Computed values

BaPbSn2O6 [Fm-3m]; GGA-PBE; average electron effective mass 0.19 m₀